Calculated properties

| Formula | Space group | Method | Remark | Alloy formation enthalpy from the Cmc21 parent compounds Al4CO4 and Al4CS4 [meV/atom] |
|---|---|---|---|---|
| Al4CS2O2 | Cmc21 | rMS-RPBEl | doubtful: the cell and its end members may not have kept one structure | 108.6 |